Simulation summary

the reaction NiCl* → Ni* + Cl* on Al/Ni-terminated NiAl(110) precovered with 7.5 AlCl per nm², 0.94 nm² cell; harmonic transition-state theory on r2SCAN+rVV10//rev-vdW-DF2 (remark: the same calculation in rev-vdW-DF2 missed its lab check on clean surfaces' barriers; the layer rearranges into a higher form than its reference, and a lower one may exist; an adsorbed state may be short-lived; the barrier may be far too high, as the top wasn't joined to the reactant; no saddle, as the path falls straight to the products); common logarithm of the rate constant of the back reaction in s⁻¹ per site, at 300 °C and unit coverages -0.8